DFT results

pristine RuAl (110) facet, surface Ru atom (bonded to 6 Al and 4 Ru, and to C and Pt of the adsorbate; 0.2 Å above the adsorbate-free surface's top heavy atom) beside reacted Pt(MeCp)Me3 (split into C8H12Pt (on Al and Ru), CH3 (on Al and Ru) and H (on Ru)), adsorbed at a surface density of 1.00 × 10¹⁴ per cm² | RPBE ΔSCF on r2SCAN+rVV10 geometries (remark: its lab check passed, but had no case like this; its calibration, in a metal, may not carry over; other products may be lower) | Ru 3d5/2 BE (vs. EF, one-point calibration to experiment) 279.01 eV
bare Ru(0001), surface Ru atom (bonded to H and 9 Ru, and to Si of the adsorbate; 0.1 Å above the adsorbate-free surface's top heavy atom; one of 3 alike) beside the adsorbed product of the step SiH3* → SiH2* + H* (earlier: SiH4 dissociates at its bond to H), coverage 0.99 per nm² | r2SCAN ΔSCF on r2SCAN+rVV10 geometries (remark: its lab check passed, but had no case like this; the product may have lower forms) | Ru 3d5/2 BE (vs. EF, one-point calibration to experiment) 279.66 eV | binding energy offset of the ruthenium 3d5/2 photoemission peak from the substrate's own peak -0.34 eV | initial-state contribution to the Ru 3d5/2 core-level shift relative to the substrate peak -0.36 eV | Ru 3d5/2 XPS shift due to final-state effects, measured from the substrate's own peak 0.02 eV